Simulation summary

Compound & Space group & Theory & Density of states within about 0.2 eV of the Fermi level [states/eV per atom] \\
\hline
Ba1 Pt1 Zn3 & I4mm, No. 107 & SG4 & 0.486 \\